First-principles data

compound  symmetry  system  theory  result
MoNi₇  P6̄m2, hexagonal  neutral Ni monovacancy (V_Ni) (site 1 of 3), 24-atom cell  HSE  average DOS within approximately ±0.4 eV of the Fermi level 0.632 states/eV per atom
Ca₃Tl₄Al₂  C2/m, monoclinic  -  r²SCAN  average DOS within approximately ±0.4 eV of the Fermi level 0.365 states/eV per atom
VPt₆Pd  P4/mmm, tetragonal  neutral Pt monovacancy (v_Pt) (next to 2 Pd, 8 Pt and 2 V), 32-atom cell  r²SCAN  average DOS within approximately ±0.4 eV of the Fermi level 0.943 states/eV per atom
V₁₅Ru  Pm3̄m, cubic  -  DFT-LDA  average DOS within approximately ±0.4 eV of the Fermi level 1.464 states/eV per atom
ordered ScSe₀.₈S₀.₂  Immm, orthorhombic  neutral Se monovacancy (V_Se) (site 2 of 2), 30-atom cell  HSE12s  average DOS within approximately ±0.4 eV of the Fermi level 0.499 states/eV per atom
Ta2PdC  R-3m  neutral C vacancy, 28-atom cell  GGA-PBEsol  average DOS within approximately ±0.4 eV of the Fermi level 0.586 states/eV per atom
MgYAu₄Zn₂  R3̄m, rhombohedral  -  r2SCAN+D3(BJ)-ATM  average DOS within approximately ±0.4 eV of the Fermi level 0.349 states/eV per atom
TiTa₃Co₇Cu  P3m1, trigonal  -  GGA-PBEsol  average DOS within approximately ±0.4 eV of the Fermi level 1.335 states/eV per atom; spin polarization around the Fermi energy -8.75 %; maximum atom-resolved spin moment 0.828 μ_B